Computed values

amorphous phase of InGaZnO<sub>4</sub>, reaction Zn-O + H2 → Zn-H + H-O of one molecule with one Zn-O bond, for one 2.05 Å bond chosen for a low-energy transition state, attacked Zn bonded to 4 O, leaving O bonded to 2 Ga and 2 Zn at 99°, 113° and 126° to that bond
functional: r²SCAN on r²SCAN+rVV10 geometries
remark: not checked against measurements; a learned potential made the glass; the search is unsure in glasses with a metal
relative energy ΔE of the reactant complex (free gas + empty glass = 0): 0.02 eV

amorphous SiO2 with one OH group to six Si (modelled as Si36O75H6), reaction Si-O + CH3OH → Si-OCH3 + H-O of one molecule with one Si-O bond, at one 1.63 Å bond picked for a low transition state, with the attacked Si bonded to 4 O, and the leaving O to 2 Si at an angle of 138° to the bond
functional: PBE0-D3(BJ) on r²SCAN+rVV10 geometries
remark: not checked against measurements; the glass is a bond-switching model
relative energy ΔE of the reactant complex (free gas + empty glass = 0): -0.57 eV

a-SiC:H with 42 at.% H (modeled as Si40C44H60), reaction Si-Si + CH3OH → Si-OCH3 + H-Si of one molecule with one Si-Si bond, for a typical Si–Si bond of 2.38 Å, with 3 C and 1 Si neighbors on the attacked atom and 3 C and 1 Si on the leaving atom, whose other bonds make angles of 97°, 109° and 115° with this bond
functional: r²SCAN on r²SCAN+rVV10 geometries
remark: not checked against measurements; the glass is a bond-switching model
relative energy ΔE of the reactant complex (free gas + empty glass = 0): -0.29 eV

non-crystalline SiOCN with 11 atom % H (represented by Si<sub>40</sub>O<sub>40</sub>N<sub>18</sub>C<sub>10</sub>H<sub>14</sub>), reaction Si-O + HBr → Si-Br + H-O of one molecule with one Si-O bond, scission of a representative 1.62 Å bond, with 3 O and 1 N around the attacked silicon and 2 Si subtending 120° at the leaving oxygen
functional: r²SCAN on r²SCAN+rVV10 geometries
remark: not checked against measurements; the glass is a bond-switching model
relative energy ΔE of the reactant complex (free gas + empty glass = 0): -0.14 eV

amorphous phase of Hf<sub>2</sub>Si<sub>2</sub>O<sub>5</sub>N<sub>2</sub>, reaction Hf-O + H2 → Hf-H + H-O of one molecule with one Hf-O bond, at one 2.11 Å bond picked for a low product, with the attacked Hf bonded to 4 O and 2 N, and the leaving O to 3 Hf at angles of 91° and 122° to the bond
functional: r²SCAN on r²SCAN+rVV10 geometries
remark: not checked against measurements; a learned potential made the glass; the search is unsure in glasses with a metal
relative energy ΔE of the reactant complex (free gas + empty glass = 0): 0.95 eV